Calculated properties

tetragonal RuAl7 in No. 123
functional: HSE06
compression modulus: 114 GPa